hexagonal YGaO$_3$ (P6$_3$cm), point defect $\mathrm{Re_{Ga}}$, 1/6 substitution; DFT-LDA; total spin magnetic moment of the cell 3.987 μB; max. atomic spin moment m$_s$ 2.839 μB
orthorhombic Sr$_5$Sn$_3$ (Fmmm), point defect $\mathrm{Sb_{Sn}}$ (8-fold site), 1/12 substitution; PBEsol+D3(BJ) (remark: doubtful); total spin magnetic moment of the cell 0.236 μB; max. atomic spin moment m$_s$ 0.006 μB
trigonal HfTiPtS$_6$ (P3m1), point defect $\mathrm{As_{S}}$ (site 6 of 6), 1/24 substitution; rVV10 (remark: doubtful); total spin magnetic moment of the cell 0.456 μB; max. atomic spin moment m$_s$ 0.097 μB
tetragonal Ag$_6$TaNbTe$_8$ (P$\bar{4}$m2), point defect $\mathrm{Mn_{Ag}}$ (site 1 of 3), 1/12 substitution; r2SCAN meta-GGA; total spin magnetic moment of the cell 4 μB; max. atomic spin moment m$_s$ 4.016 μB
reidite (zirconium silicate), point defect $\mathrm{Ag_{Si}}$, 1/4 substitution; r2SCAN meta-GGA; total spin magnetic moment of the cell 1 μB; max. atomic spin moment m$_s$ 0.283 μB
rhombohedral K$_3$YCl$_6$ (R$\bar{3}$), point defect $\mathrm{Cl_{i}}$ (q = 0), supercell size: 30 atoms; r2SCAN meta-GGA; total spin magnetic moment of the cell 1 μB; max. atomic spin moment m$_s$ 0.430 μB
ZnGeO3 (Pnma), Ag substituting for Ge, 1 in 8; DFT-LDA; total spin magnetic moment of the cell 1 μB; max. atomic spin moment m$_s$ 0.286 μB
NaLiY2F8 (Cmcm), neutral F vacancy (next to 2 Y), 24-atom cell; DFT-LDA; total spin magnetic moment of the cell 1 μB; max. atomic spin moment m$_s$ 0.350 μB
orthorhombic Y$_3$RuO$_7$ (C222$_1$), point defect $\mathrm{Rh_{Ru}}$, 1/4 substitution; DFT (PBEsol) (remark: not the ground state; doubtful: the cells may be in different spin or electronic states, so their differences needn't come from the stated change); total spin magnetic moment of the cell 7 μB
tetragonal HfZr$_3$VN$_5$ (I4mm), point defect $\mathrm{v_{N}}$ (q = 0) (next to 4 V and 2 Zr), supercell size: 50 atoms; HISS (remark: not the ground state); total spin magnetic moment of the cell 11.84 μB; max. atomic spin moment m$_s$ 2.227 μB
monoclinic InAl$_2$N$_2$P (Cm), point defect $\mathrm{V_{P}}$ (q = 0) (next to 4 Al), supercell size: 36 atoms; mBEEF; total spin magnetic moment of the cell 1 μB; max. atomic spin moment m$_s$ 0.118 μB
tetragonal Na$_5$CuO$_2$Te (P4/mmm), point defect $\mathrm{Sb_{Te}}$, 1/4 substitution; N12 (remark: doubtful); total spin magnetic moment of the cell 0.333 μB; max. atomic spin moment m$_s$ 0.088 μB
O1-nickel dioxide, point defect $\mathrm{Zn_{Ni}}$, 5.56% Zn-doped; SCAN+rVV10; total spin magnetic moment of the cell 2 μB; max. atomic spin moment m$_s$ 0.285 μB
monoclinic ZrSi$_2$O$_6$ (C2/c), point defect $\mathrm{In_{Si}}$, 1/8 substitution; DFT-LDA; total spin magnetic moment of the cell 1 μB; max. atomic spin moment m$_s$ 0.234 μB
beta-HgS (F-43m), Au substituting for Hg, 1 in 27; MS-PBEl (remark: doubtful); total spin magnetic moment of the cell 0.499 μB; max. atomic spin moment m$_s$ 0.099 μB
Li2CaHfF8 (I-4), neutral Hf interstitial, 24-atom cell; MS1; total spin magnetic moment of the cell 2 μB
M-yttrium tantalate, point defect $\mathrm{Sc_{Ta}}$, 1/4 substitution; DFT (PBEsol); total spin magnetic moment of the cell 2 μB; max. atomic spin moment m$_s$ 0.429 μB
Pb2HfRuO6 (I4/m), neutral vacant O site (site 2 of 2), 30-atom simulation cell; HSE06 hybrid DFT; total spin magnetic moment of the cell 6 μB; max. atomic spin moment m$_s$ 1.636 μB
Cu2SnCl6 (R3), O substituting for Cl (site 2 of 2), 1 in 24; DD-r2SCANH; total spin magnetic moment of the cell 1 μB; max. atomic spin moment m$_s$ 0.622 μB
wurtz-kesterite Li$_2$CoSnS$_4$, point defect $\mathrm{Sn_{Li}}$ (q = 0) (site 1 of 2), supercell size: 32 atoms; DFT-LDA; total spin magnetic moment of the cell 11 μB; max. atomic spin moment m$_s$ 2.188 μB
triclinic AgZn$_3$InS$_5$ (P1), point defect $\mathrm{Cl_{S}}$ (site 5 of 10), 1/20 substitution; r2SCAN meta-GGA; total spin magnetic moment of the cell 1 μB; max. atomic spin moment m$_s$ 0.245 μB
Mg2SiO4 (P-3m1), Pd substituting for Mg (site 1 of 2), 1 in 8; r2SCAN meta-GGA; total spin magnetic moment of the cell 2 μB; max. atomic spin moment m$_s$ 1.471 μB
rock-salt PbSe (Fm-3m), Ni substituting for Pb, 1 in 16; DFT-LDA; total spin magnetic moment of the cell 2 μB; max. atomic spin moment m$_s$ 1.174 μB
K3Ni2F7 (I4/mmm), Ba substituting for K (9-fold site), 1 in 6; AM05 (remark: not the ground state); total spin magnetic moment of the cell 7 μB; max. atomic spin moment m$_s$ 1.554 μB